Computed values

tau-MnAl (P4/mmm), Ge substituting for Mn, 1 in 16
functional: PBEsol
substitution energy E_sub: 0.9 eV

monoclinic In2Al2Te5S (Cm)
functional: r²SCAN+D3(BJ)
average volume per atom: 31 Å³/atom

rhombohedral ScIn2CrO6 (R3)
functional: mBJ
maximum local spin moment: 2.744 μ_B

monoclinic In5AlP6 (C2), point defect V_{In} (q = 0) (site 2 of 3), 36-atom simulation cell, with respect to the elemental phases
functional: r²SCAN
formation energy E_f: 5.0 eV

tetragonal CoCu8 (001) surface (I4/mmm), slab thickness = 5.3 Å
functional: MEAM (force field)
surface energy σ: 1.4 J/m²

orthorhombic MgVO3 (Cmcm), point defect N_{O} (2-fold site), sublattice concentration 1/24
functional: PBEsol
total spin moment per cell: 7 μ_B
maximum local spin moment: 0.755 μ_B

Mg3Cd2HgS6 (P3m1)
functional: M06-SX
calculated max. energy gap near E_F: 2.244 eV
calculated HOMO-LUMO gap: 2.244 eV

orthorhombic HgS (Pmn21), point defect Cd_{Hg} (4-fold site), sublattice concentration 1/12
functional: rev-vdW-DF2
average bond length at the dopant site (4 nearest neighbors): 2.591 Å
lattice volume change on a per-atom basis: -0.250 %

orthorhombic CdZn4SeTe4 (Imm2)
functional: BEEF-vdW
average electron effective mass: 0.08 mₑ

hexagonal VNbCSn (P-6m2)
functional: HSE06
D(E) averaged from about 0.4 eV below to about 0.4 eV above E_F: 0.472 states/eV per atom

tetragonal Sr2SnO4 (P42/ncm), point defect Fe_{Sn}, sublattice concentration 1/4
functional: HSE06
substitution energy E_sub: 1.6 eV

tetragonal ordered In0.4Ga0.6Sb (100) surface (I-4m2), slab thickness = 8.9 Å
functional: r²SCAN
calculated band gap: 0.7 eV
experiment: bulk In0.4Ga0.6Sb (alloy, F-43m): band gap = 0.4 eV (polycrystal, 300 K, electrical and optical)

monoclinic MnCo4Pd (110) surface (P2/m), slab thickness = 4.4 Å
functional: r²SCAN
D(E) averaged from about 0.2 eV below to about 0.2 eV above E_F: 0.598 states/eV per atom
maximum local spin moment: 4.162 μ_B

Fe2Si (P-3m1), Cr substituting for Fe (next to 3 Fe and 5 Si), 1 in 24
functional: PET-OMat-S (machine-learned potential)
substitution energy E_sub: 0.6 eV

orthorhombic La5AuSn2 (100) surface (Pbam), slab thickness = 12.1 Å
functional: BEEF-vdW
remark: doubtful: it includes the strain energy of another functional's geometry
surface energy σ: 0.8 J/m²

tetragonal LaFeSn3 (100) surface (I4mm), slab thickness = 9.3 Å
functional: PBEsol+DMFT
largest lasting magnetic moment of any d shell in the paramagnetic regime: 1.945 μ_B
largest unscreened (instantaneous) d-shell local moment: 2.337 μ_B
quasiparticle mass renormalization: 3.114

triclinic Nb9Te16Se2 (P1), dopants close together
functional: HSE06
remark: doubtful: it includes the strain energy of another functional's geometry
pair binding energy (negative = bound): -0.079 eV

YCuO3 (Pbcm), (010) surface, 12.1 Å film
functional: r²SCAN
surface energy σ: 1.2 J/m²

monoclinic SO3 (P21/c), point defect Sb_{S}, 12.5% Sb substitution
functional: HSE06+D3
calculated HOMO-LUMO gap: 2.372 eV
total spin moment per cell: 1 μ_B
maximum local spin moment: 0.774 μ_B

tetragonal RuIr2Co (110) surface (P4/mmm), slab thickness = 5.7 Å
functional: r²SCAN
remark: doubtful
surface energy σ: 3.1 J/m²

Fe2NiGa inverse Heusler alloy (110) surface, slab thickness = 8.0 Å
functional: HSE06
D(E) averaged from about 0.2 eV below to about 0.2 eV above E_F: 0.319 states/eV per atom
spin polarization ratio near the Fermi energy: -11.67 %
maximum local spin moment: 3.261 μ_B

orthorhombic AgF2 (010) surface (Pbcn), slab thickness = 15.9 Å
functional: HISS+SOC
remark: doubtful: it includes the strain energy of another functional's geometry
surface energy σ: 0.9 J/m²

LiNi2Si (Fm-3m), (110) surface, 5.8 Å film
functional: r²SCAN
surface energy σ: 1.4 J/m²

B3 BeSe, Ag incorporated on the Be sublattice, substituted fraction x = 1/27
functional: OFR2
remark: doubtful: it includes the strain energy of another functional's geometry
substitution energy E_sub: 2.8 eV

orthorhombic HfCoSi (Pnma), point defect Au_{Co}, sublattice concentration 1/8
functional: BEEF-vdW
substitution energy E_sub: 1.1 eV

Hf2MoPtSi2 (Pmc21)
functional: r²SCAN+SOC
formation energy per atom: -0.9 eV per atom

trigonal RuRh (P-3m1), point defect Pt_{Rh} (next to 12 Rh), 25% Pt substitution
functional: PBEsol
D(E) averaged from about 0.4 eV below to about 0.4 eV above E_F: 1.181 states/eV per atom

YbCuBi (P63mc), (10-10) surface, 7.9 Å film
functional: PBEsol
surface energy σ: 1.1 J/m²

Ca5RhPd4 (P4/mmm)
functional: PBEsol
average volume per atom: 20 Å³/atom

Ta4Mn (I4/m), (101) surface, 8.6 Å film
functional: PET-OMat-S (machine-learned potential)
surface energy σ: 2.7 J/m²

tetragonal CrPd6Sn (P4/mmm), point defect Cr_{Sn} (q = 0), 32-atom simulation cell, with respect to the elemental phases
functional: PET-OMat-S (machine-learned potential)
formation energy E_f: 1.7 eV

orthorhombic Zr3ZnO (Cmcm)
functional: PBEsol
remark: without LO-TO splitting
ω_max(Γ): 451 cm-1